Calculations on the aqueous cleavage of the Si-Cl bond of Si(SiH3)3-Cl (a cluster model of silicon after a halogen's etch) by water (2 further explicit waters, in pure water, associative path) with ωB97M-V/SMD//B3LYP-D4 (remark: this method missed its lab check; no saddle was found, so a constrained structure stands in for it) yield an electronic energy of the first transition state relative to the separated reactants (Si-O forms) of -21.7 kJ/mol. With transition-state theory on RPBE, we obtain for a single Ga atom adsorbed on TiN(111) with a monolayer of NH in the positions the next N layer would occupy (remark: the same calculation in r2SCAN+rVV10 missed its lab check on barriers; an idealized termination; the prefactor is assumed, and may be tenfold off) a rate per path of hopping in the easiest direction (25 °C) of 2.6e+07 s⁻¹, a rate per path of hopping in the easiest direction (100 °C) of 3.9e+08 s⁻¹, a rate per path of hopping in the easiest direction (250 °C) of 9.4e+09 s⁻¹ and a rate per path of hopping in the easiest direction (400 °C) of 5.8e+10 s⁻¹. Calculations on the Pt(CH₃)₂(CO)₂ + N₂H₄ → Pt(NH₂NH)(CH₃)(CO)₂ + CH₄ protolysis transition state in the gas phase (singlet path) with ωB97X-D3(BJ) yield a H-C distance (forming bond) of 1.52 Å and a H-C Mayer bond order (forming bond) of 0.48. With harmonic transition-state theory on optB88-vdW//rev-vdW-DF2, we obtain for the reaction Rh(Me-amd)(CO)2* + O* → Rh(CH3NC(CH3)NCH2)(CO)2* + OH* on Rh(111) precovered with 10.2 O per nm² (1.57 nm² cell, Me-amd: N,N'-dimethylacetamidinate) (remark: the same calculation in rev-vdW-DF2 missed its lab check on clean surfaces' barriers; the barrier may be too high, as the path starts above the reactants' lowest state; may be too fast, as any rise to the separated fragments isn't counted) a log10 of the forward rate constant in s⁻¹ (200 °C, per site at unit coverages) of 3.6, a log10 of the forward rate constant in s⁻¹ (300 °C, per site at unit coverages) of 5.6 and a log10 of the forward rate constant in s⁻¹ (400 °C, per site at unit coverages) of 7.0. Calculations on the band of the O-H stretch of OH bonded to Si (one mode per cell) at the reacting site after the step O-SiMe3* + MoO2Cl2 → O-MoO2Cl* + SiMe3Cl (earlier: SiMe3(NMe2) binds at O-H and loses NMe2 as HNMe2) on α-cristobalite SiO2(101) with 4.9 single silanols per nm² (1.6 nm² cell) with DFT-PBEsol (remark: not checked against measurements; the product may have lower forms; rough, from few k-points) yield an infrared intensity (per cell, summed over both in-plane directions) of 5.7 km/mol. With DFT-HSE06, we obtain for the point defect Sc_Zr in baddeleyite (zirconium(IV) oxide) (charge +1, spin 1, about C1 symmetry, nucleus: Sc with 7 O at 2.10 to 2.22 Å, part of the defect, 2.16 Å from the atom with the most spin) (remark: not checked against measurements; a lower, rearranged state exists; the sign means little, as η is near 1) a quadrupole coupling eQVzz/h of ⁴⁵Sc of 9.31 MHz and a field-gradient asymmetry η of 0.98. With B3LYP-D4/C-PCM, we obtain for the aqueous Si(CH₃)(OH)₂-NHSiH₃ + H₂PO₄⁻ reaction (Si–N cleavage, SiCN cluster model) (3 further explicit waters, etchant at 1 mol/L, associative path) (remark: this method missed its lab check; ωB97M-V's Si-N barriers are far below those from measured etch rates) a Gibbs energy rise at 25 °C (between the two points that set ωB97M-V's barrier) of 66.2 kJ/mol. With PBEsol ΔSCF on r²SCAN+rVV10 geometries, we obtain for an O atom (in C5H13InNO; bonded to H and In, and to Zn of the surface; accepting an H bond from O) of the adsorbed product of the step O-InMe(dmp)* + H2O → O-In(OH)(dmp)* + CH4 (earlier: InMe2(dmp) binds at O-H and loses Me as CH4; dmp = 3-dimethylaminopropyl) on hydroxylated wurtzite ZnO(0001) with a bridging OH density of 5.6 × 10¹⁴ cm⁻² (coverage 0.92 per nm²) (remark: its lab check passed, but had no case like this; the slab has an unscreened polarization field; the slab's own field lowers the top's lines by roughly 0.2 eV against the substrate's; the product may have lower forms) a core-level O 1s binding energy (from the vacuum level of the adsorbate-free surface, calibrated to one measured line) of 534.14 eV and a core-level O 1s binding-energy shift (relative to the substrate's own line) of 0.61 eV.